Calculated properties

| Crystal | Space group | Case | Method | Remark | Result |
|---|---|---|---|---|---|
| amorphous oxide with a metal composition of In:Ga:Zn = 3:1:1 | - | O atom (bonded to 3 In and 1 Zn at 1.99 to 2.27 Å), quenched sample no. 4, free of defects | HSE06 on r2SCAN geometries | such values missed their lab check; a learned potential made the glass | quadrupole coupling C_Q of ¹⁷O -3.27 MHz |
| fluorine incorporated in place of oxygen in an amorphous oxide of In, Ga and Zn in the atomic ratio 10:1:1 | - | threefold O site in the pristine host, with Ga at 1.84 Å and In at 2.04 and 2.14 Å | hybrid DFT (HSE06) | a learned potential made the glass; not checked against measurements; one site in one model; includes a lasting rearrangement of the glass | transition level below conduction band (+1/-1) -0.78 eV |
| amorphous SiO2 surface carrying 4.1 × 10¹⁴ OH/cm² | - | band of the Si-O stretch of OH bonded to Si (mixed with the motion of the slab's own bonds; the higher in wavenumber of 2 such; 2 modes per cell) at the reacting site after the step O-H* + SiMe3(NMe2) → O-SiMe2(NMe2)* + CH4, 1.5 nm² supercell | r2SCAN+rVV10 | one small patch, and a learned potential made the glass; the product may have lower forms | mean length of the stretching bonds 1.604 Å |
| gas-phase reaction CH2C(OH)CHCO → CH2C(O)CHCO + H | - | - | ωB97M(2)//PBE0-D3(BJ) | not checked against measurements | reaction enthalpy at 298 K 339.6 kJ/mol |
| YAG garnet | - | Ru_i | r2SCAN with HSE06 band edges | a lower state may be missing; less sure for a partly filled d or f shell; a charge may not be stable; the host's gap may be too narrow | transition level above valence band (+2/+1) 3.86 eV; transition level below conduction band (+2/+1) 2.40 eV; transition level above valence band (+1/0) 4.07 eV; transition level below conduction band (+1/0) 2.18 eV |
| reaction Ru(acac)(CO)* → Ru(acac)* + CO* on Ru/Si-terminated CsCl-type RuSi(110) | - | acac: acetylacetonate | rev-vdW-DF2 | - | Ru-C distance in the transition state (breaking bond) 2.28 Å; magnitude of the transition state's imaginary frequency (rigid slab) 53 cm-1; net Bader charge on the adsorbate in the transition state -0.65 e; zero-point correction to the forward barrier -0.01 eV |
| single gold atom adsorbed on a suspended InSe monolayer | - | - | r2SCAN+rVV10 | not checked against measurements | formation energy when neutral (from fcc Au) 2.36 eV |
| gas-phase reaction Sb(NMe2)3 → SbH(NMe2)2 + MeN=CH2 | - | - | transition-state theory on ωB97M-V//PBE0-D3(BJ) | not checked against measurements | log10 of the high-pressure rate constant in s⁻¹ (200 °C) -15.0; log10 of the high-pressure rate constant in s⁻¹ (300 °C) -10.0; log10 of the high-pressure rate constant in s⁻¹ (400 °C) -6.5 |
| a free-standing (010) film of 6 cation layers cut from polar orthorhombic (Pca21) HfO2 | - | polar axis c, with 1 × (O replaced by 2 F) on each face per 26 Å² cell | LDA on r2SCAN+rVV10 geometries | not checked against measurements | surface energy (mean of both faces, relative to the crystal and free HF and H2O at 0 K) 0.51 J/m2; energy relative to the bulk monoclinic (P21/c) phase and free HF and H2O at 0 K 188.1 meV per cation; energy of the crystal that it was cut from relative to the bulk monoclinic (P21/c) phase 48.6 meV per cation; energy change from the bare film (per O replaced by 2 F, taking up HF and giving off H2O, negative if favorable) -2.664 eV; magnitude of the difference between its faces' vacuum levels 0.01 eV |
| wurtzite AlN | P63mc | C on N's site, charge +1, spin 1, about C1 symmetry, nucleus: C with 4 Al at 1.97 to 2.15 Å, part of the defect and with the most spin | r2SCAN on HSE06 geometries | in a test radical the isotropic part was over 25% off the all-electron value | isotropic ¹³C hyperfine coupling a 61.0 MHz; axial ¹³C hyperfine coupling b (A∥ = a + 2b) -28.5 MHz |
| the reaction Ti(CH3NCH2)(N(CH3)2)2(Cp)* → Ti(N(CH3)2)2(Cp)* + CH3NCH2* on Al-terminated Al3Ti(110) | - | - | RPBE//rev-vdW-DF2 | this method puts whole depositions too far uphill | reaction energy (each species adsorbed separately) -0.95 eV |
| gaseous OsBr4 | - | name: osmium tetrabromide | ωB97M-V without VV10//ωB97X-D3(BJ) | a ground state's spin is unsure | dipole moment 0.00 D |
| amorphous ZrF4 (a-ZrF4) | - | reaction ZrCl4* → Zr vacancy + ZrCl4(g) at a top Zr atom (originally bonded to 6 F), surface unit cell of 1.39 nm² | RPBE//r2SCAN+rVV10 | not checked against measurements; a state may be metastable; one site of one small amorphous model | desorption energy of the etch product -0.73 eV |
| dissociative ionization of gaseous CuCl(CO) into Cu(CO) + Cl⁺ + 2 e⁻ by electron impact | - | - | B2GP-PLYP-D3(BJ)//ωB97X-D3(BJ) | not checked against measurements | thermochemical threshold energy at 0 K 18.00 eV |
| gaseous In(SiH3)3 | - | name: tris(silyl)indium | ωB97M-V//ωB97X-D3(BJ) | - | In 5p share of the extra electron's orbital in the relaxed anion 61 %; In 5s share of the extra electron's orbital in the relaxed anion 11 %; H 1s share of the extra electron's orbital in the relaxed anion 10 %; Si 3p share of the extra electron's orbital in the relaxed anion 7 %; share of the extra electron's orbital in the relaxed anion that lies outside the free atoms' occupied shells 9 %; root-mean-square radius of the extra electron's orbital in the relaxed anion 2.3 Å |
| Zn2SiO4 in non-crystalline form | - | reaction Zn-O + H2O → Zn-OH + H-O of one molecule with one Zn-O bond, at one 2.09 Å bond picked for a low product, with the attacked Zn bonded to 4 O, and the leaving O to 1 Si and 2 Zn at angles of 97° and 137° to the bond | rev-vdW-DF2 on r2SCAN+rVV10 geometries | barely checked against measurements; a learned potential made the glass; probably about 0.2 eV too low, to judge by coupled cluster on molecules; the search is unsure in glasses with a metal; a higher saddle may lie on the way | transition-state energy (relative to the free gas and the empty glass) -0.07 eV; activation barrier (from the molecule's lowest state beside the bond) 0.80 eV |